## Zr2C in P-3m1, neutral C monovacancy, 27 atoms per supercell
r²SCAN results
avg. 1NN radial relaxation around the defect (+ outward, − inward): 0.065 Å
maximum change in position of a host atom: 0.065 Å

## Cs2NaScH6(1 1 0) surface in Fm-3m, 12.5 Å thick layer
r²SCAN results
E_vac − E_CBM: 2.10 eV

## L10 AuCu, Lu at the Au position, substitution level 1/16
GGA-PBEsol results
remark: doubtful
unit cell dimension a: 2.887 Å

## Mn2Pd3Ag4Au2 in C2/m
r²SCAN results
atomic volume: 16.2 A^3/atom